Simulation summary

GdScSb4 (space group Amm2) | LDA (VWN) | calculated band gap 0.00 eV
ordered WS1.5Se0.5, free-standing 2D crystal | HSE06 | calculated band gap 2.30 eV
Na6PBi (space group P-6m2), (0001)-plane biaxial strain: +0.75% | PBEsol0 | calculated band gap 0.97 eV
ordered Sc0.5Al0.5N (space group P3m1), pressure: 10 GPa | PBE0 | calculated band gap 3.77 eV